Calculated properties

TiSe2 (space group #194), isolated sheet, 2 layers thick | rev-vdW-DF2 (remark: doubtful) | WF 5.82 eV
Pt3Si(001) surface (space group #62), d_slab = 13.8 Å | WC | WF 5.10 eV
Mg2RuIn (space group P63/mmc), (0001) surface, 8.3 Å film | rev-vdW-DF2 | WF 3.54 eV
Ti2TaMo3, (110) film, about 9 Å thick, with Zr for the outermost Ti | DFT-r2SCAN | WF 4.36 eV
W4NbS5Se5 (space group #8), isolated sheet, 1 ML | rVV10 (remark: doubtful) | WF 5.60 eV
CaAs2(010) surface (space group #11), d_slab = 7.5 Å | SCAN | WF 4.02 eV
Ta3Mo3C4 (space group P4mm), (110) surface, 6.6 Å film | DFT-r2SCAN | WF 3.97 eV
CaPdAgZn (space group R3m), (11-20) surface, 4.4 Å film | DFT-r2SCAN (remark: doubtful) | WF 3.96 eV